Formula, Space group, Case, Functional, Remark, Result
rhombohedral SnHgSe2, #160, "nanosheet, 1 layer thick", rVV10, -, cleaving energy 0.38 J/m^2
monoclinic Ca8Mg2Rh, #12, -, DFT (r2SCAN), -, shortest interatomic distance d_min 2.788 Å
(001) tetragonal TaPt2 surface, #139, 16.8 Å thin film, OFR2, -, "near-Fermi-level density of states (DOS, window half-width ≈ 0.2 eV) 0.503 states/eV per atom"
Co3PdNi2, P-6m2, "(11-20) surface, 3.8 Å film", DFT (PBEsol), -, work function φ 4.70 eV
(001) orthorhombic TiTa5W6 surface, #71, 20.3 Å thin film, vdW-DF3-opt2, doubtful: it includes the strain energy of another functional's geometry, surface energy per unit area 3.09 J/m^2
(110) cubic Cs2RuCl6 surface, #225, 3.6 Å thin film, r2SCAN+D3(BJ), -, E_vac − E_VBM 5.80 eV
BeCd3S4, P-43m, "Sb substituting for S, 1 in 16", DFT (r2SCAN), -, energy of substitution 3.18 eV
(11-20) rhombohedral ordered AlAs0.6Sb0.4 surface, #160, 6.2 Å thin film, DFT (PBEsol), -, EA 5.07 eV
Pt2ZnGa2, -, "(100) slab, around 14 Å in thickness, indices relative to the ordered structure's axes", hybrid DFT (HSE06), -, calculated E_gap 0.00 eV
(10-10) rhombohedral Sc4AgZn2Al surface, #166, 5.5 Å thin film, hybrid DFT (HSE06), -, "near-Fermi-level density of states (DOS, window half-width ≈ 0.2 eV) 0.644 states/eV per atom"
tetragonal Sn5Ge7, #115, -, DFT (r2SCAN), -, a 4.277 Å; c lattice constant 18.24 Å
(11-20) rhombohedral LiAuH2 surface, #166, 11.0 Å thin film, hybrid DFT (HSE06), "doubtful: the k-points may have missed a band edge, or a crossing of bands", EA 3.61 eV